Simulation summary

crystal	space group	theory	energy of formation [eV/atom]
WMn₄SiB₂	#140	r²SCAN	-0.26
Li₂(B₂H₇)(BH₄)	#31	r²SCAN	-0.27
Fe₈Ge₂Si₉	#65	r²SCAN	-0.14
TiNbMn3Al	P63mc	r²SCAN	-0.20